crystal, system, method, remark, ΔBE(Co 2p3/2) vs. the substrate peak [eV]
pristine cobalt (0001) substrate, "surface Co atom (bonded to 9 Co, and to Ti of the adsorbate; level with the adsorbate-free surface's top heavy atom; one of 2 alike) beside the adsorbed product of the step Ti(NMe2)4 → Ti(NMe2)3* + NMe2*, areal coverage of 1.19 per square nanometer", PBEsol ΔSCF on r2SCAN+rVV10 geometries, "its lab check passed, but had no case like this; the product may have lower forms; about the mean of a spin-split line", -0.09